Calculated properties

Cu8Al [I4/mmm] by PBEsol -> lowest optical phonon frequency at Γ (imaginary shown as negative) 143.6 1/cm
SnTi3C [P4/mbm, #127] by PBEsol -> lowest optical phonon frequency at Γ (imaginary shown as negative) 81.50 1/cm